DFT results

NiHfO3 (space group R-3), no spin
functional: DFT (PBE)
volume: 11.3 Å³/atom

Sr2RuNbO6 (space group #123)
functional: DFT (r2SCAN)
density of states within about 0.2 eV of the Fermi energy: 0.190 states/eV per atom
maximum atom-resolved spin moment: 0.937 μ_B

SrNi2As2 (space group #129)
functional: DFT (PBEsol)
density of states within about 0.2 eV of the Fermi energy: 0.650 states/eV per atom

Mg3CdZn2Te6 (space group Pm)
functional: DFT (PBE)
E_f: -0.65 eV atom⁻¹

Na5Cl4Br (space group I4/mmm)
functional: DFT (PBE)
E_f: -1.89 eV atom⁻¹

Y2MnIrPb2 (space group #115)
functional: RPBE
electronic density of states at the Fermi level N(E_F): 0.668 states/eV per atom
spin polarisation of the electronic states near the Fermi level: 60.66 %
maximum atom-resolved spin moment: 3.820 μ_B

ScTaO4 (space group #115), at p = 8 GPa
functional: DFT (LDA)
remark: doubtful
mean nearest-neighbor separation: 2.002 Å

Nb3Mo5N8 (space group #8), uniaxially strained by -0.8% along [100]
functional: PET-MAD-S 1.6 (machine-learned potential)
strain energy per atom: 0.708 meV per atom
longitudinal stress in uniaxial tension (+) or compression (−): -2.757 GPa

ordered Mg0.5Zn0.5Se (space group #8), (100) biaxial strain, ε = +0.8%
functional: DFT (PBEsol)
directionally averaged hole effective mass (harmonic mean): 0.437 m_e
strain energy per atom: 0.749 meV per atom
average in-plane stress (σ_xx + σ_yy)/2 (tensile > 0): 0.670 GPa

Ni3Sn-type Mg0.75Cd0.25
functional: revPBE+D3(BJ)
remark: doubtful
density of states within about 0.2 eV of the Fermi energy: 0.276 states/eV per atom

Ag5PdSn2 (space group Pm)
functional: PET-OMat-S (machine-learned potential)
volume: 18.8 Å³/atom

PbSnPAs (space group #160)
functional: DFT (PBE)
volume: 30.1 Å³/atom

Cd2PI, sheet, on the lattice of Cd2AsI
functional: DFT (PBE)
mean nearest-neighbor separation: 2.664 Å
distance between the outermost atomic planes: 4.117 Å
mean P-site bond distance (CN = 4): 2.595 Å

Nb2Zr2N3 (space group #139), uniaxially strained by +2.4% along [110]
functional: AM05
volume: 12.7 Å³/atom

Cu2HfVO4 (space group #123)
functional: DFT (r2SCAN)
density of states within about 0.2 eV of the Fermi energy: 0.250 states/eV per atom
spin polarisation of the electronic states near the Fermi level: 18.18 %
maximum atom-resolved spin moment: 2.388 μ_B

LuIn3 (space group #221)
functional: SCAN
remark: doubtful
Fermi velocity averaged over the Fermi surface: 7.778 10⁵ m/s

wurtzite AlN (space group #186), (0001) biaxial strain, ε = +1.5%
functional: GW (G0W0@PBE)
calculated minimum direct energy gap: 5.161 eV
expt.: unstrained AlN (2H, P63mc): band gap 6.2 eV (300 K)

TlY2CuS4 (space group #63)
functional: r²SCANh
calculated band gap: 1.58 eV

Mn2CoNiSb2 (space group R3m)
functional: MACE-MPA-0 (machine-learned potential)
E_f: -0.20 eV atom⁻¹

KSbO3 (space group #227)
functional: r²SCAN+D3(BJ)
remark: doubtful: it includes the strain energy of another functional's geometry
total energy with respect to the R-3 structure: 9.61 meV per atom

VPd3 (space group #139)
functional: SevenNet-l3i5 (machine-learned potential)
volume: 14.8 Å³/atom

ordered Sn0.5Ge0.25Si0.25S2 (space group #35)
functional: SCAN
remark: doubtful: it includes the strain energy of another functional's geometry
E_f: -0.22 eV atom⁻¹

Zn2SnSiO6 (space group R3), +0.8% biaxial strain in the (0001) plane
functional: PBE+D3(BJ)
directionally averaged hole effective mass (harmonic mean): 2.156 m_e

Co5Ru3 (space group #187)
functional: PET-OMat-S (machine-learned potential)
bulk elastic modulus: 217 GPa